trigonal Cd₂SSe (space group P3m1), neutral Se vacancy (V_Se), 36-atom supercell, referenced to the pure elements by DFT-r2SCAN (remark: doubtful: it includes the strain energy of another functional's geometry) → ΔEf 3.08 eV
sulvanite-type TaCu₃Se₄ (space group P4̄3m), neutral Ta vacancy (V_Ta), 32-atom supercell, referenced to the pure elements by TPSS (remark: doubtful: it includes the strain energy of another functional's geometry) → ΔEf 5.01 eV
cubic Ni₃CoSi₈ (space group Pm3̄m), neutral interstitial Si (Siᵢ), 24-atom supercell, referenced to the pure elements by DFT-PBE → ΔEf 4.24 eV
triclinic Al₅GaP₃Sb₃ (space group P1), neutral Al vacancy (V_Al) (site 3 of 5), 24-atom supercell, referenced to the pure elements by DFT (LDA) (remark: doubtful) → ΔEf 1.78 eV
TiNbAlC (space group P-3m1), neutral C interstitial, 32-atom cell, from the pure elements by SevenNet-0 (machine-learned potential) → ΔEf 1.04 eV
monoclinic SnHfS₂Se₂ (space group P2/m), neutral antisite S on the Sn sublattice (S_Sn), 24-atom supercell, referenced to the pure elements by DFT (LDA) (remark: doubtful: it includes the strain energy of another functional's geometry) → ΔEf 1.84 eV
spinel Cr₂CoO₄, neutral Cr vacancy (V_Cr), 28-atom supercell, referenced to the pure elements by DFT-PBEsol → ΔEf 2.05 eV
triclinic Ti₃ZrO₈ (space group P1), neutral O vacancy (V_O) (site 8 of 8), 24-atom supercell, referenced to the pure elements by DFT-PBE → ΔEf 5.25 eV
tetragonal NbP (space group I4₁md), neutral H at an interstitial site (Hᵢ), 36-atom cell, P-rich growth conditions by MS2 (remark: doubtful: it includes the strain energy of another functional's geometry) → ΔEf -0.27 eV
rhombohedral Al₄NiCoRu₂ (space group R3̄m), neutral antisite Co on the Ni sublattice (Co_Ni), 32-atom supercell, referenced to the pure elements by PET-OMat-S (machine-learned potential) → ΔEf 0.23 eV
tetragonal CoFeLa₂Si₂ (space group P4̄m2), neutral antisite Fe on the Si sublattice (Fe_Si), 24-atom supercell, referenced to the pure elements by MACE-MPA-0 (machine-learned potential) → ΔEf 2.46 eV
monoclinic Ti₅HfN₆ (space group P2/m), neutral Ti vacancy (V_Ti) (site 3 of 3), 24-atom supercell, referenced to the pure elements by DFT-r2SCAN → ΔEf 3.02 eV
rhombohedral ZrHfC₂ (space group R3̄m), neutral Zr vacancy (V_Zr), 28-atom supercell, referenced to the pure elements by DFT-PBEsol → ΔEf 9.55 eV
InAl2Sb3 (space group I-4m2), neutral In-on-Al antisite, 30-atom cell, from the pure elements by PET-OMat-S (machine-learned potential) → ΔEf 0.08 eV
hexagonal InTi₄C₂Sb (space group P6̄m2), neutral antisite Ti on the Sb sublattice (Ti_Sb), 32-atom supercell, referenced to the pure elements by SevenNet-0 (machine-learned potential) → ΔEf 0.46 eV
AlBNP (space group P3m1), neutral H interstitial, 36-atom cell, from the pure elements by PBE+D3(BJ) → ΔEf -0.54 eV